DFT results

Crystal & Space group & System & experimental value & Functional & Remark & Result \\
\hline
zircon-type ZrSiO$_4$ & - & +1.5% biaxial strain in the (100) plane & - & PET-OMAD-S (machine-learned potential) & - & energy relative to the unstrained cell 7.484 meV/atom; mean in-plane stress, positive in tension 7.098 GPa \\
ZnSnO$_3$ & P2/c & -3% biaxial strain in the (001) plane & - & DFT (PBE) & - & volume 11.2 Å³ per atom \\
FeMnCuNi & Pmmm & - & - & PW91 & not the ground state & magnetic moment 1.53 μB per atom \\
MnZn & Pm-3m & - & Mn0.50Zn0.50 (alloy, β1, CsCl type, Pm-3m): ordered moment 3.4 μB (for Mn, canted, total Mn moment, neutron diffraction) & DFT (PBE) & not the ground state & largest spin moment on one atom 2.950 μB \\
ZnO & F-43m & +3% uniaxial strain along [111] & unstrained ZnO (zinc blende, F-43m): band gap 3.27 eV & GW (G0W0 from LDA) & - & calculated band gap 2.07 eV \\
CrTiNbN$_3$ & P-3m1 & P-3m1 order with 0% unlike pairs & - & TPSS & - & magnetic moment 0.35 μB per atom \\
6H-SiC & P6$_3$mc & +1.2% biaxial strain in the (11-20) plane & unstrained SiC (3C, F-43m): smallest direct gap 6.0 eV (298 K) & GFN1-xTB (tight binding) & - & calculated smallest direct gap 2.910 eV \\
Ni$_4$ZnO$_5$ & Immm & +3% biaxial strain in the (001) plane & - & DFT (PBE) & - & lattice constant a 3.099 Å; lattice constant b 4.366 Å; lattice constant c 14.57 Å; density 6.404 g/cm³; mean distance to the nearest neighbour 2.108 Å; shortest distance from Ni to its first shell of neighbours 2.097 Å \\
SrEuTi2O6 & Fm-3m & - & - & WC & - & density of states at the Fermi level 0.352 states/eV per atom; spin polarisation near the Fermi level 62.39 %; largest spin moment on one atom 6.568 μB \\
Sn3SiSe8 & Pmmm & - & - & DFT (PBE) & - & volume 27.2 Å³ per atom \\
SnSSe & - & 2D sheet, -1.2% uniaxial strain along a shortest lattice vector & - & HSE06@PBE & doubtful & ionization energy 6.78 eV \\
ThSi & Pm-3m & - & - & r2SCAN+SOC & - & density of states within about 0.2 eV of the Fermi level 1.263 states/eV per atom; mean Fermi velocity 3.501 10⁵ m/s; energy relative to the Pnma structure 363.5 meV/atom \\
alpha-La$_2$S$_3$ & - & +1.5% biaxial strain in the (001) plane & - & DFT-LDA & - & longest distance from La to its first shell of neighbours 3.132 Å; strain normal to the (001) plane -1.268 % \\
SnCSi$_2$O$_8$ & Immm & - & - & DFT (PBEsol) & - & hole mass (harmonic mean over directions) 1.676 m_e \\
Ni2SSe & R-3m & - & - & DFT (PBEsol) & - & elastic constant C13 122.9 GPa; elastic constant C33 174.5 GPa; elastic constant C44 79.41 GPa; Poisson's ratio (Hill average) 0.362; longitudinal speed of sound in a polycrystal 5.408 km/s; transverse speed of sound in a polycrystal 2.517 km/s \\
TaSiC$_2$ & P-4m2 & - & - & MACE-MPA-0 (machine-learned potential) & - & formation energy 0.10 eV per atom \\